DFT results

Within r2SCAN on HSE06 geometries, a defect pair of magnesium at the aluminum position and carbon at the nitrogen position in AlN (charge -1, spin 1/2, about C3v symmetry, nucleus: N with 3 Al at 1.84 to 1.86 Å and 1 Mg at 2.01 Å, 3.34 Å from the atom with the most spin, mean of 3 alike) (remark: in a test radical the isotropic part was over 25% off the all-electron value) is found to have a ¹⁴N Fermi contact hyperfine constant of 3.59 MHz and a ¹⁴N anisotropic hyperfine constant b (A∥ = a + 2b) of 1.41 MHz. Be on B's site next to Be on B's site in BN in F-43m (charge -1, spin 1/2, about C2v symmetry, nucleus: N with 2 B at 1.49 Å and 2 Be at 1.69 to 1.70 Å, with the most spin) was studied in DFT-HSE06, where its ¹⁴N Fermi contact hyperfine constant equals 14.3 MHz, its ¹⁴N anisotropic hyperfine constant b (A∥ = a + 2b) equals 23.9 MHz, its CQ(¹⁴N) equals 2.75 MHz, its ηQ equals 0.73, its spin density integrated over the atom's Voronoi cell equals 0.419 electrons and its PAW-sphere s spin population of the atom equals 0.011 electrons.